{"formula": "Cd5HgS2Te4", "sg": "P3m1", "xc": "DFT (PBEsol)", "atomic volume [Å³ per atom]": 30.9}